First-principles data

compound & symmetry & functional & result \\
\hline
TaNiOs₂ & No. 62 & DFT (r2SCAN) & ΔHf -0.24 eV atom⁻¹ \\
Cs2CuF4 & Cmce & hybrid DFT (HSE06) & calculated direct gap Eg^dir 5.19 eV \\
Ag₂SnSeS₂ & No. 9 & DFT (PBE) & ΔHf -0.24 eV atom⁻¹ \\
NaCaSb & P-62m & vdW-DF3-opt2 & net magnetic moment μ 0.00 μB per atom \\
Ag₃BiI₆ & No. 12 & r2SCAN+rVV10 & crystallographic density Dx 6.36 g/cm³; E_hull (compound itself excluded from the hull) 11 meV per atom; cohesive energy (E_coh) 2.43 eV atom⁻¹ \\
NiMn₂NbO₆ & No. 1 & DFT (r2SCAN) & net magnetic moment μ 0.00 μB per atom \\
Mo₃NiB₃ & No. 63 & DFT (PBE) & ΔHf -0.50 eV atom⁻¹ \\
UMo₃C₄ & No. 223 & DFT (PBE) & crystallographic density Dx 9.49 g/cm³; E_hull (compound itself excluded from the hull) 643 meV per atom; cohesive energy (E_coh) 6.66 eV atom⁻¹; N(EF) 0.66 per eV per atom \\